DFT results

isolated slab with 8 metal-atom layers built from bulk P42/nmc Hf0.5Zr0.5O2 in the (112) orientation, indexed using lattice parameters 3.6, 3.6 and 5.2 Å, alternating planes of hafnium and zirconium, uptake of 3 H2O per 37 Å² cell on each face by one-shot HSE06 on r²SCAN+rVV10 orbitals and geometries (remark: not checked against measurements; it may have no barrier to the lower form; some molecules are loosely bound and turn easily; sensitive to the arrangement of H; only metastable; the k-mesh can miss a band edge) → E_vac − E_VBM averaged over both surfaces 8.00 eV, depth of the conduction band minimum below the vacuum level, averaged over both faces 1.70 eV, calculated energy gap (counting any surface states) 6.29 eV
isolated slab with 5 metal-atom layers built from bulk P42/nmc ZrO2 in the (101) orientation, Miller indices referred to a 3.6 × 3.6 × 5.2 Å cell, 6 H2O adsorbed per 45 Å² surface cell on each side by one-shot HSE06 on r²SCAN+rVV10 orbitals and geometries (remark: this method missed its lab check; some molecules are loosely bound and turn easily; sensitive to the arrangement of H; the k-mesh can miss a band edge) → average bulk-referenced IP of the two surfaces 6.51 eV
unsupported 6-cation-layer HfO2 (100) slab cleaved from the monoclinic P21/c phase, 2 × (O → 2 F) per face per cell, cell area 27 Å² by r²SCAN+rVV10 (remark: the same calculation in HSE06 missed its lab check; the k-mesh can miss a band edge) → average bulk-referenced IP of the two surfaces 7.55 eV